At the r2SCAN with HSE06 band edges level, a native La interstitial in La<sub>2</sub>SiO<sub>5</sub> (P2<sub>1</sub>/c, monoclinic) (at the allowed chemical potentials that minimize its formation energy) shows an E<sub>form</sub> (E<sub>F</sub> at midgap) of 1.60 eV.
According to r2SCAN+rVV10 with HSE06 band edges, O replacing As in InAs (at the allowed chemical potentials that minimize its formation energy) (remark: further charges may be stable) has an E<sub>form</sub> (E<sub>F</sub> at midgap) of 1.45 eV.